Simulation summary

Calculations on the coincidence interface of B20 CoSi(001) with bcc Ta(110) (CSL-type match of 6:15 surface cells, in-plane rotation 1°, Ta strain 2.7% and -3.2%) with RPBE (remark: not checked against measurements; an idealized interface; the interface was relaxed in a higher electronic state; its electronic or magnetic state is unsure) yield a cleavage work within the CoSi film or substrate, leaving its interfacial layer attached of 2.69 J m-2. With RPBE, we obtain for the coincidence interface of B20 CoSi(001) with Ti(0001) (CSL-type match of 6:15 surface cells, in-plane rotation 0°, Ti strain 3.4% and -0.5%) (remark: not checked against measurements; an idealized interface; the partner is strained, as a thick film wouldn't be; the partner has distorted; the interface was relaxed in a higher electronic state; its electronic or magnetic state is unsure) a cleavage work within the CoSi film or substrate, leaving its interfacial layer attached of 2.92 J m-2.